Simulation summary

[DFT-r2SCAN] S-for-Si substitution at the fluorite CoSi2 Σ3 (112)[1-10] STGB, substituting on the most compressed Si site, one solute atom per 1.04 nm² (remark: not checked against measurements): segregation energy from a substitutional site in bulk CoSi2 (negative if bound) = 0.10 eV